Simulation summary

Compound; Case; Functional; Remark; Result
metal-to-metal interface of fcc Ir(001) with an interfacial Cl dose of 6.8 × 10¹⁴ at/cm²; stacking from bottom to top, close-packed rows parallel; LAK + Landauer transport; "the same calculation in r2SCAN missed its lab check on sharp joins of pure metals; an idealized interface; a lower structure may exist"; "specific resistance 1.40 fΩ m²; mean electron reflection probability 73.5 %; Landauer conductance per area 0.5252 ×10¹⁵ S/m²"
the Σ9 (221)[1-10] symmetric tilt grain boundary in L12 Al3Sc; -; LAK + Landauer transport; the same calculation in r2SCAN missed its lab check on pure metals' clean boundaries; "specific resistance 1.77 fΩ m²; mean electron reflection probability 49.6 %; Landauer conductance per area 0.2811 ×10¹⁵ S/m²"
the bcc Mo(110) / Ir2Si-terminated MnP-type IrSi(101) junction; listed from the bottom up, matched at 15:4 surface cells, strained by up to 2.7%, close-packed rows parallel; r²SCAN + Landauer transport; "this method missed its lab check on sharp joins of pure metals; an idealized interface; may not be converged; a lower structure may exist"; "specific resistance 4.48 fΩ m²; mean electron reflection probability (incident from the lower Mo) 87.7 %; mean electron reflection probability (incident from the upper IrSi) 39.4 %; Landauer conductance per area 0.1419 ×10¹⁵ S/m²"
bcc-Mo ATGB Σ3 (33-2)/(-1 -1 14) (tilt axis [1-10]); -; LAK + Landauer transport; the same calculation in r2SCAN missed its lab check; "specific resistance 0.897 fΩ m²; mean electron reflection probability (incident from the (33-2) grain) 50.6 %; mean electron reflection probability (incident from the (-1 -1 14) grain) 52.1 %; Landauer conductance per area 0.5723 ×10¹⁵ S/m²"